Formula, Symmetry, Method, Result
Sr4Cu3In, Pmm2, r2SCAN, reflectivity (450 nm) 47 %; reflectivity (550 nm) 63 %; reflectivity (633 nm) 64 %; reflectivity (650 nm) 65 %
Ba12MgAu5, Immm, r2SCAN, Mg local moment 0.23 μB
ScHf2Sn, Cmcm, r2SCAN, average Bader volume of Sc 13.6 Å³; average Bader volume of Hf 20.8 Å³; average Bader volume of Sn 38.2 Å³
HfCo3B, Pm-3m, r2SCAN, bare plasma frequency ωpl 1.40 eV; RMS Fermi velocity 1.69 ×10⁵ m/s; resistivity–mean free path product (ρλ) 51.6 ×10⁻¹⁶ Ω m²